Relaxed structures from a DFT study of La on Zr's site next to W on Hf's site in HfZrO4 (Pc)

They can include metastable forms and reference structures, such as a clean host or a free molecule. Learned potentials proposed many of the starting structures, and made any amorphous part.

A periodic cell (Hf23LaO96WZr23, charge -1, net moment 2 μB), relaxed in DD-r2SCAN (20.5% exact exchange):
144
Lattice="-5.2573 -10.0683 5.0593 -5.2122 5.0342 -10.1186 5.2723 -5.0342 -10.1186" pbc="T T T"
Zr -0.116 -1.185 -17.705
O -1.33 -4.896 -16.451
O -1.354 0.179 -16.431
O -3.265 -2.875 -15.862
O -0.679 -2.188 -15.893
Hf -2.398 -6.227 -15.173
Hf 0.221 -3.858 -15.162
Hf -2.405 -1.177 -15.157
O -1.264 -4.745 -13.976
O -3.825 -5.259 -13.917
O -3.795 -0.189 -13.91
O -1.17 0.194 -13.914
O -4.583 -7.951 -13.352
O -2.026 -7.259 -13.418
O -4.508 -2.885 -13.365
O 0.719 -2.857 -13.351
O -1.909 -2.127 -13.325
Zr -2.776 -8.909 -12.657
Zr -2.729 -3.878 -12.651
La -0.016 -6.307 -12.598
Zr -5.366 -6.222 -12.645
Zr 2.54 -3.807 -12.62
Zr -0.123 -1.174 -12.632
Zr -2.745 1.178 -12.64
O -4 -10.262 -11.376
O -1.353 -9.863 -11.394
O -3.997 -5.222 -11.377
O 3.926 -4.834 -11.378
O -3.994 -0.183 -11.373
O -1.377 0.199 -11.367
O 1.387 -5.077 -11.266
O -1.416 -4.784 -11.282
O -3.325 -7.883 -10.827
O -5.937 -7.217 -10.817
O -3.324 -2.832 -10.837
O 1.918 -2.761 -10.831
O -5.933 -2.188 -10.843
O -0.679 -2.148 -10.8
O -3.311 2.181 -10.824
O -0.749 -7.246 -10.525
Hf -2.415 -11.223 -10.131
Hf -5.041 -8.898 -10.116
Hf 0.222 -8.922 -10.077
Hf -2.44 -6.197 -10.067
Hf 2.828 -6.184 -10.123
Hf -5.036 -3.864 -10.133
Hf 0.197 -3.832 -10.082
Hf -2.43 -1.17 -10.116
Hf -5.044 1.166 -10.111
O -3.802 -10.253 -8.863
O -1.184 -9.869 -8.851
O 4.043 -4.855 -8.862
O -6.424 -4.849 -8.874
O -3.799 -0.181 -8.854
O -6.409 0.167 -8.854
O -1.192 0.196 -8.851
O -3.827 -5.213 -8.848
O 1.433 -5.237 -8.814
O -1.182 -4.834 -8.816
O -4.517 -2.863 -8.353
O -1.898 -12.203 -8.323
O -4.539 -7.91 -8.304
O 0.729 -7.939 -8.261
O -7.159 -7.191 -8.298
O 3.33 -7.216 -8.323
O 0.713 -2.873 -8.277
O -7.14 -2.171 -8.306
O -1.902 -2.155 -8.309
O -4.537 2.16 -8.306
O -1.973 -7.139 -8.164
Zr -0.127 -11.246 -7.579
Zr -2.767 -8.89 -7.572
Zr 2.514 -8.905 -7.561
Zr -5.386 -6.207 -7.596
Zr -0.132 -6.221 -7.585
Zr -7.99 -3.858 -7.587
Zr 2.487 -3.86 -7.571
Zr -2.758 -3.849 -7.585
Zr -5.357 -1.213 -7.556
Zr -0.141 -1.167 -7.586
Zr -2.764 1.188 -7.583
O 1.25 -10.264 -6.318
O -4.012 -10.227 -6.318
O -1.371 -9.873 -6.315
O -9.222 -5.238 -6.322
O -3.978 -5.244 -6.324
O 1.244 -5.235 -6.298
O -6.602 -4.855 -6.343
O -1.365 -4.84 -6.301
O -4 -0.18 -6.318
O -1.383 0.195 -6.313
O -0.709 -12.249 -5.777
O -5.938 -7.218 -5.772
O -8.592 -2.859 -5.794
O 1.923 -2.865 -5.754
O -3.336 -2.845 -5.837
O -0.695 -2.18 -5.77
O -3.327 2.214 -5.792
O -3.315 -7.915 -5.726
O -0.664 -7.216 -5.736
O -5.931 -2.246 -5.733
Hf 0.188 -13.938 -5.067
Hf 0.201 -8.915 -5.051
Hf -7.663 -6.197 -5.072
Hf -2.407 -6.236 -5.08
W -4.996 -3.954 -5.08
Hf 0.189 -3.871 -5.062
Hf -2.424 -1.174 -5.065
Hf -2.433 -11.21 -5.048
Hf -5.069 -8.897 -5.046
O -3.689 -0.05 -3.856
O -3.83 -10.262 -3.795
O -1.202 -9.87 -3.792
O -3.84 -5.357 -3.838
O -9.075 -5.241 -3.812
O -1.201 -4.856 -3.795
O -6.433 -4.842 -3.843
O -1.144 0.178 -3.794
O -4.412 -3.069 -3.473
O -7.168 -7.183 -3.251
O -1.929 -2.162 -3.251
O -1.942 -12.221 -3.24
O -4.569 -7.945 -3.206
O -1.92 -7.198 -3.236
O 0.693 -2.88 -3.248
Zr -2.749 -3.916 -2.569
Zr -2.775 -8.889 -2.524
Zr -5.392 -6.21 -2.546
Zr -0.137 -6.231 -2.523
Zr -0.141 -1.182 -2.53
O -4.019 -10.263 -1.253
O -1.403 -9.888 -1.263
O -3.99 -5.226 -1.273
O -1.387 -4.849 -1.246
O -3.425 -2.774 -0.836
O -3.324 -7.897 -0.697
O -5.951 -7.2 -0.704
O -0.735 -2.188 -0.709
Hf -2.452 -11.236 0
Hf -5.067 -8.892 0
Hf -2.432 -6.213 0.005
O -3.818 -10.251 1.261
O -3.814 -5.225 1.26
O -4.557 -7.898 1.805

A periodic cell (Hf23LaO96WZr23, charge +1), relaxed in r2SCAN:
144
Lattice="-5.2808 -10.1022 5.078 -5.2348 5.0511 -10.1561 5.2962 -5.0511 -10.1561" pbc="T T T"
Zr -0.115 -1.195 -17.772
O -1.336 -5.016 -16.513
O -1.37 0.164 -16.487
O -0.695 -2.237 -15.976
O -3.275 -2.899 -15.912
Hf -2.482 -6.206 -15.192
Hf 0.226 -3.886 -15.216
Hf -2.417 -1.191 -15.213
O -1.271 -4.767 -14.031
O -3.799 -0.196 -13.96
O -1.169 0.191 -13.966
O -3.835 -5.275 -13.946
O -2.011 -7.301 -13.498
O -4.602 -7.956 -13.409
O -4.522 -2.901 -13.403
O 0.717 -2.874 -13.416
O -1.915 -2.133 -13.369
Zr -2.805 -8.904 -12.666
Zr -5.401 -6.243 -12.666
Zr -2.734 -3.875 -12.675
Zr 2.553 -3.815 -12.666
Zr -0.111 -1.18 -12.68
Zr -2.754 1.171 -12.699
La -0.014 -6.316 -12.627
O -1.361 -9.901 -11.469
O -4.029 -10.303 -11.412
O -4.023 -5.234 -11.385
O 3.947 -4.845 -11.421
O -4.004 -0.175 -11.412
O -1.379 0.208 -11.412
O 1.394 -5.09 -11.301
O -1.417 -4.809 -11.317
O -3.357 -7.898 -10.876
O 1.921 -2.756 -10.885
O -3.324 2.199 -10.87
O -5.979 -7.252 -10.85
O -3.337 -2.837 -10.847
O -5.945 -2.186 -10.844
O -0.686 -2.155 -10.832
O -0.769 -7.283 -10.575
Hf -2.424 -11.263 -10.184
Hf -5.076 -8.942 -10.157
Hf 2.842 -6.199 -10.163
Hf -2.429 -1.163 -10.165
Hf -5.061 1.193 -10.171
Hf 0.229 -8.947 -10.115
Hf -2.453 -6.215 -10.095
Hf -5.057 -3.873 -10.139
Hf 0.208 -3.837 -10.117
O -3.813 -10.296 -8.901
O -1.188 -9.903 -8.9
O -6.452 -4.867 -8.885
O 4.087 -4.875 -8.898
O -3.822 -0.179 -8.893
O -6.436 0.202 -8.903
O -1.196 0.207 -8.887
O 1.448 -5.252 -8.843
O -3.825 -5.235 -8.829
O -1.185 -4.834 -8.841
O -1.901 -12.251 -8.372
O -4.562 -7.939 -8.355
O 3.344 -7.243 -8.363
O -4.543 2.175 -8.357
O 0.739 -7.966 -8.299
O -7.201 -7.206 -8.322
O -4.534 -2.882 -8.318
O 0.71 -2.879 -8.31
O -7.15 -2.168 -8.325
O -1.934 -2.146 -8.322
O -1.973 -7.167 -8.206
Zr -5.361 -1.149 -7.686
Zr -0.134 -11.278 -7.613
Zr -2.775 -8.924 -7.615
Zr 2.526 -8.928 -7.579
Zr -5.43 -6.263 -7.64
Zr -0.129 -6.245 -7.617
Zr -8.039 -3.857 -7.63
Zr -2.735 -3.852 -7.617
Zr 2.498 -3.872 -7.594
Zr -0.136 -1.165 -7.621
Zr -2.762 1.211 -7.619
O 1.236 -10.294 -6.322
O -4.029 -10.248 -6.341
O -1.387 -9.9 -6.335
O -9.255 -5.252 -6.346
O 1.231 -5.255 -6.313
O -4.121 -5.165 -6.29
O -1.416 -4.88 -6.311
O -6.61 -4.821 -6.324
O -4.017 -0.242 -6.337
O -1.383 0.208 -6.337
O -0.704 -12.293 -5.802
O -3.356 -7.891 -5.785
O -5.974 -7.238 -5.808
O -0.654 -7.25 -5.755
O 1.919 -2.871 -5.769
O -8.596 -2.85 -5.824
O -0.733 -2.211 -5.809
O -3.341 2.206 -5.823
O -3.37 -2.941 -5.719
O -5.88 -2.412 -5.711
Hf 0.2 -13.978 -5.085
Hf -2.438 -11.251 -5.067
Hf -5.088 -8.925 -5.08
Hf 0.193 -8.943 -5.061
Hf -2.383 -6.288 -5.066
Hf -7.703 -6.23 -5.098
W -5.044 -3.927 -5.124
Hf 0.187 -3.885 -5.078
Hf -2.413 -1.151 -5.08
O -3.796 -5.349 -3.858
O -6.322 -4.869 -3.937
O -3.709 -0.06 -3.868
O -3.842 -10.293 -3.816
O -1.2 -9.907 -3.794
O -9.058 -5.226 -3.821
O -1.171 -4.882 -3.793
O -1.152 0.162 -3.821
O -4.551 -3.159 -3.494
O -7.19 -7.179 -3.267
O 0.685 -2.889 -3.263
O -1.986 -2.174 -3.267
O -1.956 -12.263 -3.249
O -4.573 -7.964 -3.239
O -1.91 -7.237 -3.245
Zr -2.729 -3.94 -2.568
Zr -2.78 -8.937 -2.532
Zr -5.374 -6.252 -2.54
Zr -0.116 -6.259 -2.521
Zr -0.139 -1.183 -2.538
O -4.042 -10.3 -1.256
O -4.003 -5.241 -1.273
O -1.415 -9.913 -1.244
O -1.399 -4.868 -1.25
O -3.451 -2.77 -0.861
O -3.342 -7.915 -0.707
O -5.973 -7.227 -0.717
O -0.746 -2.197 -0.729
Hf -2.472 -11.275 0
Hf -5.086 -8.922 -0.004
Hf -2.45 -6.237 0.006
O -3.839 -10.284 1.263
O -3.822 -5.244 1.277
O -4.572 -7.922 1.805

A periodic cell (Hf23LaO96WZr23, net moment 1 μB), relaxed in r2SCAN:
144
Lattice="-5.2808 -10.1022 5.078 -5.2348 5.0511 -10.1561 5.2962 -5.0511 -10.1561" pbc="T T T"
Zr -0.115 -1.189 -17.775
O -1.335 -4.953 -16.513
O -1.366 0.174 -16.489
O -0.687 -2.211 -15.961
O -3.277 -2.888 -15.917
Hf -2.434 -6.235 -15.222
Hf 0.224 -3.873 -15.222
Hf -2.415 -1.184 -15.214
O -3.83 -5.282 -13.962
O -1.264 -4.764 -14.032
O -3.803 -0.192 -13.96
O -1.169 0.197 -13.967
O -2.017 -7.289 -13.487
O -4.601 -7.971 -13.407
O -4.523 -2.902 -13.411
O 0.717 -2.871 -13.407
O -1.917 -2.133 -13.373
Zr -2.786 -8.931 -12.7
Zr -5.39 -6.246 -12.682
Zr -2.734 -3.888 -12.693
Zr 2.551 -3.815 -12.668
Zr -0.118 -1.176 -12.682
Zr -2.756 1.179 -12.691
La -0.012 -6.317 -12.639
O -4.02 -10.3 -11.418
O -1.359 -9.896 -11.442
O -4.018 -5.238 -11.403
O 3.941 -4.849 -11.421
O -4.011 -0.181 -11.412
O -1.384 0.205 -11.41
O 1.391 -5.094 -11.304
O -1.417 -4.809 -11.325
O -3.344 -7.904 -10.875
O -5.97 -7.248 -10.851
O -3.336 -2.841 -10.86
O 1.923 -2.762 -10.877
O -5.951 -2.194 -10.866
O -3.325 2.194 -10.862
O -0.685 -2.156 -10.833
O -0.755 -7.276 -10.572
Hf -2.423 -11.261 -10.178
Hf -5.064 -8.934 -10.161
Hf 2.839 -6.204 -10.164
Hf -5.056 -3.877 -10.156
Hf -2.436 -1.169 -10.161
Hf -5.061 1.183 -10.159
Hf 0.225 -8.952 -10.117
Hf -2.45 -6.221 -10.105
Hf 0.203 -3.84 -10.119
O -3.814 -10.293 -8.898
O -1.186 -9.901 -8.887
O -3.828 -5.238 -8.856
O -6.447 -4.866 -8.89
O 4.07 -4.871 -8.897
O -3.819 -0.185 -8.89
O -6.435 0.184 -8.897
O -1.195 0.202 -8.888
O 1.444 -5.255 -8.845
O -1.184 -4.838 -8.846
O -1.905 -12.248 -8.363
O 3.342 -7.241 -8.362
O -4.54 -2.884 -8.35
O 0.734 -7.966 -8.297
O -4.561 -7.937 -8.348
O -7.201 -7.206 -8.32
O 0.71 -2.88 -8.309
O -7.167 -2.172 -8.336
O -1.929 -2.148 -8.324
O -4.556 2.168 -8.345
O -1.977 -7.164 -8.203
Zr -0.13 -11.281 -7.61
Zr -2.777 -8.922 -7.61
Zr 2.526 -8.931 -7.588
Zr -5.417 -6.246 -7.63
Zr -0.131 -6.245 -7.617
Zr -8.03 -3.863 -7.619
Zr -2.75 -3.859 -7.62
Zr 2.498 -3.872 -7.599
Zr -5.37 -1.183 -7.634
Zr -0.138 -1.165 -7.62
Zr -2.771 1.201 -7.618
O -4.031 -10.252 -6.339
O 1.248 -10.298 -6.332
O -1.384 -9.901 -6.333
O -9.261 -5.257 -6.347
O 1.237 -5.252 -6.316
O -4.078 -5.177 -6.325
O -1.4 -4.867 -6.316
O -6.61 -4.832 -6.327
O -4.014 -0.197 -6.343
O -1.382 0.209 -6.338
O -0.711 -12.294 -5.8
O -3.35 -7.904 -5.774
O -5.969 -7.238 -5.798
O -0.661 -7.247 -5.754
O -8.623 -2.86 -5.817
O -3.383 -2.878 -5.786
O 1.924 -2.87 -5.768
O -5.926 -2.314 -5.769
O -0.721 -2.2 -5.799
O -3.34 2.218 -5.817
Hf 0.191 -13.983 -5.088
Hf -2.439 -11.249 -5.067
Hf -5.09 -8.924 -5.071
Hf 0.201 -8.947 -5.068
Hf -2.402 -6.27 -5.084
Hf -7.695 -6.217 -5.091
W -5.031 -3.914 -5.113
Hf 0.188 -3.883 -5.081
Hf -2.423 -1.152 -5.092
O -3.824 -5.381 -3.854
O -6.421 -4.861 -3.873
O -3.709 -0.056 -3.873
O -3.841 -10.295 -3.813
O -1.198 -9.906 -3.799
O -9.097 -5.252 -3.827
O -1.186 -4.878 -3.801
O -1.151 0.166 -3.816
O -4.56 -3.185 -3.466
O -1.954 -12.263 -3.25
O -7.2 -7.196 -3.265
O -1.918 -7.231 -3.252
O 0.678 -2.89 -3.261
O -2.001 -2.177 -3.271
O -4.584 -7.972 -3.227
Zr -5.4 -6.236 -2.556
Zr -2.74 -3.952 -2.57
Zr -2.783 -8.928 -2.533
Zr -0.124 -6.26 -2.53
Zr -0.144 -1.185 -2.539
O -4.04 -10.301 -1.254
O -1.412 -9.917 -1.252
O -4.006 -5.246 -1.274
O -1.399 -4.868 -1.251
O -3.446 -2.779 -0.853
O -3.339 -7.921 -0.702
O -5.973 -7.225 -0.708
O -0.747 -2.2 -0.725
Hf -2.466 -11.274 0
Hf -5.085 -8.919 -0.003
Hf -2.447 -6.238 0.005
O -3.834 -10.284 1.265
O -3.826 -5.244 1.269
O -4.577 -7.926 1.811

A periodic cell (Hf23LaO96WZr23, charge -1, net moment 2 μB), relaxed in r2SCAN:
144
Lattice="-5.2808 -10.1022 5.078 -5.2348 5.0511 -10.1561 5.2962 -5.0511 -10.1561" pbc="T T T"
Zr -0.114 -1.189 -17.773
O -1.338 -4.915 -16.509
O -1.362 0.18 -16.488
O -0.682 -2.199 -15.95
O -3.279 -2.883 -15.918
Hf -2.406 -6.249 -15.231
Hf 0.223 -3.872 -15.22
Hf -2.414 -1.181 -15.215
O -3.836 -5.28 -13.969
O -1.265 -4.758 -14.027
O -3.807 -0.192 -13.961
O -1.17 0.198 -13.966
O -2.034 -7.28 -13.469
O -4.604 -7.978 -13.404
O -4.53 -2.897 -13.415
O 0.719 -2.87 -13.401
O -1.92 -2.131 -13.375
Zr -2.786 -8.938 -12.706
Zr -5.388 -6.243 -12.695
Zr -2.739 -3.892 -12.702
Zr 2.553 -3.82 -12.669
Zr -0.122 -1.177 -12.682
Zr -2.755 1.182 -12.689
La -0.016 -6.327 -12.643
O -4.02 -10.296 -11.416
O -1.361 -9.897 -11.433
O -4.017 -5.24 -11.416
O 3.941 -4.849 -11.417
O -4.014 -0.184 -11.412
O -1.386 0.2 -11.406
O 1.39 -5.095 -11.304
O -1.424 -4.802 -11.322
O -3.34 -7.906 -10.866
O -5.964 -7.244 -10.855
O -3.337 -2.84 -10.874
O 1.927 -2.767 -10.869
O -5.959 -2.197 -10.881
O -3.326 2.191 -10.863
O -0.682 -2.158 -10.838
O -0.753 -7.275 -10.563
Hf -2.425 -11.26 -10.172
Hf -5.061 -8.927 -10.156
Hf 2.842 -6.204 -10.163
Hf -5.056 -3.876 -10.173
Hf -2.44 -1.174 -10.156
Hf -5.065 1.17 -10.152
Hf 0.225 -8.953 -10.116
Hf -2.45 -6.218 -10.107
Hf 0.199 -3.843 -10.12
O -3.815 -10.291 -8.895
O -1.185 -9.9 -8.883
O -3.839 -5.233 -8.879
O -6.447 -4.862 -8.907
O 4.066 -4.869 -8.894
O -3.811 -0.184 -8.886
O -6.432 0.171 -8.886
O -1.193 0.199 -8.884
O 1.444 -5.257 -8.845
O -1.182 -4.848 -8.849
O -1.911 -12.242 -8.354
O 3.342 -7.238 -8.355
O -4.54 -2.874 -8.386
O 0.729 -7.968 -8.292
O -4.563 -7.938 -8.336
O -7.194 -7.213 -8.33
O 0.713 -2.885 -8.308
O -7.175 -2.176 -8.338
O -1.914 -2.16 -8.34
O -4.56 2.166 -8.338
O -1.983 -7.161 -8.195
Zr -0.127 -11.283 -7.609
Zr -2.778 -8.92 -7.603
Zr 2.527 -8.935 -7.591
Zr -5.41 -6.227 -7.627
Zr -0.131 -6.241 -7.616
Zr -8.025 -3.87 -7.619
Zr -2.77 -3.862 -7.615
Zr 2.5 -3.873 -7.602
Zr -5.379 -1.216 -7.588
Zr -0.141 -1.17 -7.616
Zr -2.775 1.192 -7.614
O -6.635 -4.87 -6.362
O -4.033 -10.261 -6.338
O 1.253 -10.299 -6.339
O -1.38 -9.905 -6.335
O -9.266 -5.256 -6.342
O -3.996 -5.265 -6.342
O 1.247 -5.254 -6.317
O -1.373 -4.855 -6.321
O -4.021 -0.181 -6.338
O -1.392 0.197 -6.333
O -3.35 -2.854 -5.854
O -0.711 -12.292 -5.796
O -5.965 -7.245 -5.791
O -0.667 -7.244 -5.755
O -8.629 -2.866 -5.814
O 1.931 -2.871 -5.773
O -5.955 -2.259 -5.75
O -0.698 -2.189 -5.789
O -3.341 2.224 -5.812
O -3.33 -7.939 -5.745
Hf 0.191 -13.985 -5.089
Hf -2.442 -11.247 -5.069
Hf -5.09 -8.926 -5.067
Hf 0.204 -8.946 -5.073
Hf -2.414 -6.257 -5.101
Hf -7.696 -6.219 -5.094
W -5.016 -3.966 -5.102
Hf 0.191 -3.883 -5.084
Hf -2.433 -1.177 -5.086
O -6.458 -4.854 -3.857
O -3.703 -0.053 -3.87
O -3.842 -10.299 -3.809
O -1.202 -9.901 -3.805
O -3.852 -5.379 -3.849
O -9.11 -5.261 -3.825
O -1.201 -4.87 -3.809
O -1.145 0.182 -3.808
O -4.44 -3.082 -3.487
O -1.953 -12.261 -3.253
O -7.204 -7.204 -3.264
O 0.692 -2.892 -3.261
O -1.942 -2.166 -3.263
O -4.593 -7.974 -3.218
O -1.931 -7.22 -3.248
Zr -5.414 -6.229 -2.558
Zr -2.762 -3.929 -2.581
Zr -2.787 -8.919 -2.535
Zr -0.137 -6.252 -2.535
Zr -0.14 -1.186 -2.542
O -4.04 -10.298 -1.254
O -1.412 -9.92 -1.265
O -4.01 -5.246 -1.274
O -1.396 -4.863 -1.247
O -3.44 -2.78 -0.837
O -3.339 -7.921 -0.697
O -5.978 -7.227 -0.705
O -0.739 -2.198 -0.71
Hf -2.461 -11.274 -0.003
Hf -5.088 -8.921 -0.003
Hf -2.442 -6.234 0.001
O -3.831 -10.288 1.265
O -3.827 -5.244 1.265
O -4.582 -7.926 1.811
